Calculations on AlGa$_2$FeMn$_2$ (Cmmm, #65) with DFT (r2SCAN) yield a maximum magnetic moment on an individual atom of 3.32 μ_B, a saturation magnetisation μ_0M_s of 0.00 T, a magnitude of the spin polarisation P at the Fermi energy of 0.00 % and a min(E$_{non}$-FM) − E$_{FM}$ of -72 meV per magnetic atom.
With DFT (r2SCAN), we obtain for Al$_6$Mg$_8$Sr$_2$KCsSi$_2$N$_{16}$ (P2/m, #10) a D$_{calc}$ of 3.62 g/cc, an energy relative to competing phases of 45 meV atom⁻¹ and an atomisation energy per atom of 4.69 eV atom⁻¹.
Calculations on the (101) facet of Pt$_6$LaSrP$_2$ (P4/nmm, #129) with DFT (r2SCAN) (remark: on (101), C next to Pt, O to La and Pt) yield a dissociation barrier of adsorbed CO$_2$ (r2SCAN) of 1.05 eV, a r2SCAN E$_{act}$ for surface dissociation of CO$_2$ (gas-phase initial state) of 0.17 eV, an adsorption energy ΔE$_{ads}$ of CO$_2$ dissociated into neighboring fragments, calculated with r2SCAN of -0.30 eV and a transition-state (TS) energy for CO$_2$ splitting at the r2SCAN level of 0.17 eV.
With DFT (r2SCAN), we obtain for Bi$_2$Co$_{12}$Fe$_{10}$Na (Pmmm, #47) a mean atomic volume of 13.8 Å3/atom.
Calculations on Co$_7$Ti$_4$Si$_4$ (R3m, #160) with DFT (r2SCAN) (remark: the magnetic order is undecided) yield a maximum magnetic moment on an individual atom of 1.16 μ_B, a saturation magnetisation μ_0M_s of 0.32 T, a magnitude of the spin polarisation P at the Fermi energy of 100 % and a min(E$_{non}$-FM) − E$_{FM}$ of 0.0 meV per magnetic atom.
Calculations on Cu$_3$SbTe$_4$ (I$\bar{4}$2m, #121) with r²SCAN+rVV10 yield a D$_{calc}$ of 6.23 g/cc, an atomisation energy per atom of 3.21 eV atom⁻¹ and a DOS(E$_F$) of 0.253 per eV per atom.
Calculations on ordered PtIn$_{0.5}$Ga$_{0.5}$ (P$\bar{6}$m2, #187) with DFT (r2SCAN) yield a mean atomic volume of 18.6 Å3/atom.
With DFT (r2SCAN), we obtain for NiTiScSi$_2$ (Pmmn, #59) a modulus of rigidity of 96 GPa and an elastic modulus of 235 GPa.
With DFT (r2SCAN), we obtain for IrRu$_7$O$_{16}$ (Immm, #71) a magnetization M of 0.03 Bohr magnetons per atom.
With r²SCANh, we obtain for Sr$_2$GeVO$_6$ (I4/mmm, #139) a calculated bandgap of 1.86 eV.
With DFT (r2SCAN), we obtain for Pr2Ti3O9 (Imma) a D$_{calc}$ of 5.46 g/cc and an energy relative to competing phases of 33 meV atom⁻¹.
With DFT (r2SCAN), we obtain for Hf6C5 (C2/m) a D$_{calc}$ of 12.51 g/cc, an energy relative to competing phases of -14 meV atom⁻¹, an atomisation energy per atom of 7.97 eV atom⁻¹ and a DOS(E$_F$) of 0.21 per eV per atom.
With DFT (r2SCAN), we obtain for Y2Th3Pa2Ge2Si11 (Pm) a calculated bandgap of 0.00 eV.
With DFT (r2SCAN), we obtain for Ga$_2$Hg$_3$S$_6$ (C2, #5) a ΔE$_f$ of -0.49 eV atom⁻¹.
With HSE06+D3, we obtain for W4(N2)(N3H)(N3)22 (P1) a calculated bandgap of 0.88 eV.
Calculations on Ti$_4$Na$_2$O$_9$ (C2/m, #12) with DFT (PBEsol) yield a calculated bandgap of 2.90 eV.